DFT-PBEsol predicts that a Zn-for-Mg substitution (Zn_Mg) in orthorhombic MgCoAs (space group Pnma, #62) (1 in 8) has a density of states within about 0.4 eV of the Fermi level of 0.590 states/eV per atom, a spin polarisation near the Fermi level of 2.86 %, a net spin moment of the cell of 1.426 μB and a largest spin moment on one atom of 0.194 μB.
HISS+SOC predicts that a (010) film of MgPd3P (about 8 Å thick (on the ordered crystal's own axes), with Hg for the outermost Mg) has a work function of 4.75 eV.